r2SCAN gives Ba3PrRhO6 (R-3c, #167) a distance to the next valence band of 0.00 eV.

r2SCAN+rVV10 gives Tl2Ca3Br8 (C2/m, #12) a distance to the next valence band of 0.08 eV.

r2SCAN+rVV10 gives KCuIF (P3m1, #156) a distance to the next valence band of 0.00 eV.

r2SCAN+rVV10 gives Cl3F (Cmc21) a distance to the next valence band of 0.00 eV.

r2SCAN gives CdAuO2 (P-1, #2) a distance to the next valence band of 0.46 eV.

r2SCAN+rVV10 gives C18H17NO4 (P21) a distance to the next valence band of 0.00 eV.

r2SCAN+rVV10 predicts that C3H7NO2 (P2_12_12_1, #19) has a distance to the next valence band of 0.00 eV.

r2SCAN gives CsAlGeO4 (Imm2, #44) a distance to the next valence band of 0.00 eV.

r2SCAN gives Rb2ReH9 (P-62m, #189) a distance to the next valence band of 0.00 eV.

r2SCAN+rVV10 predicts that CHF2KO4S2 (P2_1/c, #14) has a distance to the next valence band of 0.00 eV.

r2SCAN+rVV10 gives C13H10O4 (P-1) a distance to the next valence band of 0.28 eV.

r2SCAN gives TlZnInF6 (Imma, #74) a distance to the next valence band of 0.52 eV.

r2SCAN+rVV10 gives C10H4Br4N2 (Cc, #9) a distance to the next valence band of 0.00 eV.

r2SCAN predicts that cadmium orthoborate (P-1, #2) has a distance to the next valence band of 0.11 eV.

r2SCAN predicts that NaBa2AgO4 (P4/mmm, #123) has a distance to the next valence band of 0.09 eV.

r2SCAN predicts that AgBi3O4Cl2 (Amm2) has a distance to the next valence band of 0.21 eV.

r2SCAN gives Zn3TeO6 (C2/c) a distance to the next valence band of 0.00 eV.

r2SCAN+rVV10 predicts that K6SI2Cl2 (C2/m, #12) has a distance to the next valence band of 0.03 eV.

r2SCAN+rVV10 predicts that Cs3Sm2AcSe6 (C2/m, #12) has a distance to the next valence band of 0.00 eV.

r2SCAN+rVV10 predicts that tin monosulfide (I4/m, #87) has a distance to the next valence band of 0.58 eV.

r2SCAN predicts that Rb4P2S6·6H2O (P2_1/c, #14) has a distance to the next valence band of 0.00 eV.

r2SCAN+rVV10 gives B3S3Br3 (P2_1/c, #14) a distance to the next valence band of 0.00 eV.

r2SCAN+U gives CoGaO3 (R-3, #148) a distance to the next valence band of 0.08 eV.

r2SCAN+rVV10 predicts that RbTl2BSe3 (P2_1/m, #11) has a distance to the next valence band of 0.35 eV.

r2SCAN gives Ca2ZrF8 (I-42m, #121) a distance to the next valence band of 0.00 eV.

r2SCAN+rVV10 predicts that AuSbS2 (C2/c, #15) has a distance to the next valence band of 0.09 eV.

r2SCAN+rVV10 predicts that SrAsSe2F (P4/nmm) has a distance to the next valence band of 0.00 eV.

r2SCAN+rVV10 predicts that Sr3Cu2Cd2Sb4 (P-3m1) has a distance to the next valence band of 0.00 eV.

r2SCAN+rVV10 gives Rb(H2Se)(SeH) (Cmc2_1, #36) a distance to the next valence band of 0.00 eV.

r2SCAN gives sulvanite-type copper tantalum sulfide (P-43m, #215) a distance to the next valence band of 0.00 eV.

r2SCAN+rVV10 gives SrCa2P2 (P-3m1, #164) a distance to the next valence band of 0.25 eV.

r2SCAN gives IrSbS (P21/c) a distance to the next valence band of 0.47 eV.